Computed values

Crystal & Space group & System & Functional & Remark & Result \\
\hline
ZrCuF$_6$ & P-1, No. 2 & - & r²SCAN & without LO-TO splitting & top zone-centre optical mode 638 cm-1 \\
AgCd2GaS4 & I-42m & holes & HSE06+SOC & - & Seebeck coefficient (1e+18 cm⁻³ doping, 900 K) 782 μV/K; Seebeck coefficient (1e+19 cm⁻³ doping, 900 K) 584 μV/K; Seebeck coefficient (1e+20 cm⁻³ doping, 900 K) 387 μV/K; Seebeck coefficient (1e+21 cm⁻³ doping, 900 K) 200 μV/K \\
PtMnAsO$_6$ & C2/c, No. 15 & at 300 K & r2SCAN+U & - & κ$_L$ ∥ a (within one 100 nm grain) 10 W m⁻¹ K⁻¹; b-axis κ$_{ph}$ within one 100 nm crystallite 9.5 W m⁻¹ K⁻¹; κ$_L$ ∥ c (within one 100 nm grain) 3.6 W m⁻¹ K⁻¹ \\
CoMoO3(SeO3)·H2O & P-1 & - & r2SCAN+U & - & root-mean-square displacement of Co along one axis at 298 K 0.091 angstrom; root-mean-square displacement of Mo along one axis at 298 K 0.074 angstrom; root-mean-square displacement of H along one axis at 298 K 0.169 angstrom; root-mean-square displacement of Se along one axis at 298 K 0.086 angstrom; root-mean-square displacement of O along one axis at 298 K 0.116 angstrom \\
PdPb$_2$Cl$_6$ & P2$_1$/c, No. 14 & holes & HSE06+SOC & - & Seebeck coefficient (1e+18 cm⁻³ doping, 900 K) 754 μV/K; Seebeck coefficient (1e+19 cm⁻³ doping, 900 K) 556 μV/K; Seebeck coefficient (1e+20 cm⁻³ doping, 900 K) 357 μV/K; Seebeck coefficient (1e+21 cm⁻³ doping, 900 K) 160 μV/K \\
BaLaCuO3 & Cmcm & - & r²SCAN & has imaginary modes; without LO-TO splitting & top zone-centre optical mode 658 cm-1 \\
GaLaSr$_2$O$_5$ & Fmmm, No. 69 & - & r²SCAN & - & electron Fröhlich parameter α$_e$ 5.73; hole Fröhlich coupling constant 5.03; polaron binding energy E$_p$ (holes) 263 meV; mean energy of the longitudinal polar phonons 49 meV \\
CuTa$_4$Ge & I422, No. 97 & - & PBEsol+SOC & - & energy below which phonons contribute half of the electrical resistivity at 77 K 13 meV \\
Ce2N2Se & P-3m1 & - & r²SCAN & - & root-mean-square displacement of Ce along one axis at 0 K 0.031 angstrom; root-mean-square displacement of N along one axis at 0 K 0.059 angstrom; root-mean-square displacement of Se along one axis at 0 K 0.041 angstrom \\
Cd$_2$OTe & I-42d, No. 122 & - & r2SCAN+SOC & The undoped crystal's own electrons and holes change the coefficient by 10 μV/K or more up to 10²⁰ per cm³ at 300 K, up to 10²⁰ at 600 K and up to 10²¹ at 900 K, and the second set's often at heavier doping and lower temperature too. Those values, of which some even have their sign reversed, hang on the gap, and on giving electrons and holes the same relaxation time. r2SCAN usually makes a gap too narrow. HSE06 gives these bands a gap of 0.41 eV & Seebeck coefficient at zero doping and T = 300 K -73 μV/K; Seebeck coefficient at zero doping and T = 600 K -68 μV/K; Seebeck coefficient at zero doping and T = 900 K -69 μV/K \\
La$_2$SrO$_4$ & Pnma, No. 62 & - & r²SCAN & - & rms displacement of Sr along the a axis at 298 K 0.096 angstrom; rms displacement u$_{rms}$ of Sr along [010] at T = 298 K 0.107 angstrom; Sr c-axis RMS displacement at 298 K 0.094 angstrom; rms displacement of La along the a axis at 298 K 0.081 angstrom; rms displacement u$_{rms}$ of La along [010] at T = 298 K 0.067 angstrom; La c-axis RMS displacement at 298 K 0.082 angstrom \\
BaMn$_2$O$_9$P$_2$ & C2, No. 5 & - & r2SCAN+U and HSE06 & - & electronic contribution to the dielectric constant 3.17; ionic permittivity 5.59; optical refractive index 1.78; birefringence 0.147; normal-incidence reflectance below the band gap 0.079; electronic part of the polarisability (α$_{el}$) 18.7 Å³ per formula unit \\
PrZn2Al2 & I4/mmm & - & r²SCAN & - & unscreened plasma frequency 4.9 eV; square root of the mean-square Fermi velocity 0.79 ×10⁶ m/s; N(E$_F$) for both spins 0.28 per eV per atom; electron–phonon mass-enhancement parameter λ 0.27; λ$_{tr}$ 0.28; λ$_{tr}$-weighted median phonon energy 15 meV \\
Zn$_3$GeTe$_2$F$_6$ & C2, No. 5 & - & r²SCAN & - & elastic stiffness constant C$_{44}$ 30.5 GPa; elastic stiffness constant C$_{55}$ 20.7 GPa; elastic stiffness constant C$_{66}$ 21.3 GPa; elastic stiffness constant C$_{15}$ 17.3 GPa; elastic stiffness constant C$_{25}$ 3.0 GPa; elastic stiffness constant C$_{35}$ 5.0 GPa \\
Cu$_2$HfP$_2$ & P-3m1, No. 164 & - & r²SCAN & - & energy below which phonons contribute half of the electrical resistivity at 77 K 14 meV \\
Zr$_5$Si$_3$N & P6$_3$/mcm, No. 193 & - & r²SCAN & - & resistivity temperature coefficient α at 300 K 0.37 % per K; electrical resistivity at 77 K 12 μΩ-cm; lowest 8 nm nanowire resistivity among the three axes at 300 K 55 μΩ-cm; 300 K current-weighted mean free path of conduction electrons 3.9 nm; Drude lifetime τ$_D$ at T = 300 K 9.6 fs; electronic contribution to the thermal conductivity at 300 K (Wiedemann–Franz law) 10 W m⁻¹ K⁻¹ \\